Calculations on Si-Si bond scission by HF2⁻(aq) across the SiF-Si dimer of the H-passivated Si9 cage cut from Si(100) to model silicon (with 3 extra explicit water molecules and 1 M etchant, via an associative route) with LC-ωPBE-D3(BJ)/SMD//B3LYP-D4 (remark: this method missed its lab check) yield a maximum Gibbs energy rise from the reactants or any minimum to a later transition state at 25 °C of 76.9 kJ/mol and a log10 of the Eyring rate constant per bond (s⁻¹) at 25 °C and 1 M etchant of -0.7.

Calculations on the splitting of the silicon–hydrogen bond of Si(SiH3)(OH)2–H (a cluster mimicking silicon) by the F⁻ anion in water (with 3 extra explicit water molecules and 1 M etchant, via an associative route) with r2SCAN-D4/SMD//B3LYP-D4 (remark: this method missed its lab check) yield a maximum Gibbs energy rise from the reactants or any minimum to a later transition state at 25 °C of 52.5 kJ/mol and a log10 of the Eyring rate constant per bond (s⁻¹) at 25 °C and 1 M etchant of 3.6.

Calculations on the aqueous oxidation of the Si-Si bond of SiH2(OH)-Si(SiH3)3 (a cluster model of silicon) by H2O2 (3 further explicit waters, etchant at 1 mol/L, multistep oxidation) with ωB97M-V/SMD//B3LYP-D4 (remark: this method missed its lab check) yield a maximum Gibbs energy rise from the reactants or any minimum to a later transition state at 25 °C of 86.0 kJ/mol, a log10 of the Eyring rate constant per bond (s⁻¹) at 25 °C and 1 M etchant of -2.3 and a per-bond log_10(k_TST/L mol⁻¹ s⁻¹) at 25 °C in the dilute limit of -2.3.

Calculations on the aqueous cleavage of the Mo-O bond of MoO2(OH)-OMoO2OH (a cluster model of MoO3) by acid hydrolysis with H3O⁺ (3 further explicit waters, etchant at 1 mol/L, hydrolysis) with ωB97M-V/C-PCM//B3LYP-D4 (remark: this method missed its lab check; rough, as its top isn't a saddle; probably too high, as the hydronium must stay beside the bond; the metal has fewer neighbors than in many solids, so may react far more easily than its film; the metal may hold too few waters; ωB97M-V's barriers on metals are below measured ones; forms with a further bridge, which can be much lower, were left out) yield a maximum Gibbs energy rise from the reactants or any minimum to a later transition state at 25 °C of 68.4 kJ/mol and a log10 of the Eyring rate constant per bond (s⁻¹) at 25 °C and 1 M etchant of 0.8.